DFT results

B2 Ni1 Pd1 [Pmn2_1] by PET-OMat-S (machine-learned potential) → E_form -0.08 eV per atom
Ge1 O6 Sn5 [Cm] by LAK (remark: doubtful: it includes the strain energy of another functional's geometry) → E_form -1.39 eV per atom
Mn6 N2 Os1 Pt1 [P4/mmm] by PET-OMat-S (machine-learned potential) → E_form -0.28 eV per atom
F1 H1 Pb1 [F-43m] by SevenNet-l3i5 (machine-learned potential) → E_form -0.86 eV per atom
I1 Ta2 [C2/m] by PW91 → E_form 0.48 eV per atom
Na3ScF2I4 [I4/mmm] by PBE → E_form -1.90 eV per atom
Ge1 N2 Zr1 [R-3m] by PBE → E_form -0.55 eV per atom
InGaSeTe [R3m] by PBE+D3(BJ) → E_form -0.34 eV per atom
NiNbS4 [P-6m2] by PBE+D3(BJ) → E_form -0.71 eV per atom
Al1 C6 Co10 Ni12 [Fm-3m] by PBE → E_form 0.07 eV per atom
Al1 Cl1 Cu1 N1 [R3m] by vdW-DF-cx → E_form -0.19 eV per atom
Al1 O3 Sc1 [R3c] by MS2 (remark: doubtful: it includes the strain energy of another functional's geometry) → E_form -3.46 eV per atom
Co1 Ge2 Pt1 [Pmc2_1] by WC (remark: doubtful: it includes the strain energy of another functional's geometry) → E_form -0.43 eV per atom
Ba1 Ni2 O8 V2 [R-3] by PW91 (remark: doubtful: it includes the strain energy of another functional's geometry) → E_form -2.19 eV per atom
TaNbN [P4/nmm] by PBE → E_form -0.69 eV per atom
C2 Gd1 K1 O6 [C2/c] by PBE+U → E_form -2.56 eV per atom
Ge2 Ni6 Si1 [P-6] by PBEsol → E_form -0.44 eV per atom
ScTaSe2Te2 [P-6m2] by PBE+D3(BJ) → E_form -0.72 eV per atom
Al2 As1 In1 Sb2 [Cm] by PBEsol → E_form -0.17 eV per atom
ordered Ta0.5Nb0.5N [Fdd2] by r2SCAN (remark: doubtful: it includes the strain energy of another functional's geometry) → E_form -1.23 eV per atom
ordered HgSe0.2Te0.8 [Imm2] by PBEsol → E_form -0.15 eV per atom
TaAg [Cmmm] by MACE-MPA-0 (machine-learned potential) → E_form 0.36 eV per atom
CuInHf2O6 [P4/mmm] by SevenNet-l3i5 (machine-learned potential) → E_form -2.08 eV per atom
Sn2FeTaO6 [P4/mmm] by PBE (remark: not the ground state) → E_form -1.68 eV per atom